{"formula": "Si4AsN3O2", "sg": "P1, triclinic", "case": "P1 ordered phase, 46% dissimilar pairs", "xc": "r2SCAN meta-GGA", "ΔE relative to the P1 ordered structure (54% unlike pairs) [meV atom⁻¹]": 0.000}